First-principles data

Compound  Case  Method  Remark  ΔE_overall (maximum of later-state minus earlier-state energy, incl. desorption) [eV]
Cl-Si(100) surface (2×1, 1 Cl on each dimer atom)  etch step (*Si)2(*SiCl)CCl → the surface without it + CCl2(g) (CCl2 leaving, with its neighbour's Cl; C in place of the reacting Si atom), lateral cell size: 1.18 nm²  RPBE//r2SCAN+rVV10  r2SCAN+rVV10 missed its lab check on barriers; a spin crossing wasn't calculated; for the first to leave a perfect terrace; other bonds change too; the products lie above the transition state; the saddle covers only part of the step  5.84